DFT results

| compound | symmetry | system | functional | remark | result |
|---|---|---|---|---|---|
| FePt2Ni9 | #123 | uniaxially strained by +2% along [001], zero transverse strain | GGA-PBEsol | - | density of states within about 0.4 eV of the Fermi level 1.319 states/eV per atom; spin polarisation near the Fermi level -56.73 %; largest spin moment on one atom 2.880 μB |
| Ta2Pt2SSe7 | #6 | +2.25% biaxial strain parallel to (001), zero out-of-plane strain | optB88-vdW | - | density of states within about 0.4 eV of the Fermi level 0.371 states/eV per atom |
| W3ReS8 | #25 | - | GGA-PBE | - | density of states within about 0.4 eV of the Fermi level 0.224 states/eV per atom |
| SnSi3 | #156 | - | optB88-vdW | - | density of states within about 0.4 eV of the Fermi level 0.157 states/eV per atom |
| manganese disulfide | #205 | ferromagnetic configuration | GGA-PBEsol | doubtful: the average over energy may be far from the value at the Fermi level itself, and can even change the other way | density of states within about 0.4 eV of the Fermi level 0.636 states/eV per atom |
| Hf3Ti2MoN6 | #6 | under biaxial strain of -1.6% in the (010) plane | revTPSS | - | density of states within about 0.4 eV of the Fermi level 0.379 states/eV per atom |
| barium ruthenate | #74 | fixed SrRuO3 cell | LDA | - | density of states within about 0.4 eV of the Fermi level 0.741 states/eV per atom; spin polarisation near the Fermi level 1.42 %; largest spin moment on one atom 0.661 μB |
| Ti3Nb3Al2C4 | #156 | - | r2SCAN+SOC | - | density of states within about 0.4 eV of the Fermi level 0.310 states/eV per atom |
| Bi4SeS | #156 | - | LDA (VWN) | - | density of states within about 0.4 eV of the Fermi level 0.438 states/eV per atom |
| MoVS4 | #164 | uniaxial strain ε = +1% along [1-100] | PBE+D3(BJ) | - | density of states within about 0.4 eV of the Fermi level 0.272 states/eV per atom; spin polarisation near the Fermi level -19.29 %; largest spin moment on one atom 0.729 μB; energy relative to the unstrained cell 0.911 meV/atom; uniaxial stress, positive in tension 1.898 GPa |
| NbW2MoSe8 | Imm2 | - | optB88-vdW | doubtful | density of states within about 0.4 eV of the Fermi level 0.285 states/eV per atom |
| ZrTa2C3 | #12 | +2.25% biaxial strain parallel to (001), zero out-of-plane strain | GGA-PBEsol | - | density of states within about 0.4 eV of the Fermi level 0.308 states/eV per atom; energy relative to the unstrained cell 24.62 meV/atom; mean in-plane stress, positive in tension 14.88 GPa |
| AlB7N6P2 | #6 | P = 1 GPa | PBE+D3(BJ) | - | density of states within about 0.4 eV of the Fermi level 0.118 states/eV per atom |
| Ti5NbN6 | #164 | uniaxially strained by +2.25% along [1-100], zero transverse strain | rev-vdW-DF2 | - | density of states within about 0.4 eV of the Fermi level 0.457 states/eV per atom |
| nickel arsenide | #36 | - | r²SCAN | - | density of states within about 0.4 eV of the Fermi level 0.480 states/eV per atom |
| Ti3NbCo12 | #65 | - | LAK | - | density of states within about 0.4 eV of the Fermi level 0.875 states/eV per atom |